CrAl12 (Im-3) / WC / density of electronic states g(E) within roughly 0.4 eV on either side of the Fermi level: 0.396 states/eV per atom